DFT results

Q: What does r²SCAN give for BaLaPt2 (space group R-3m)?
A: The calculated band gap in the presence of spin-orbit coupling is 0.00 eV.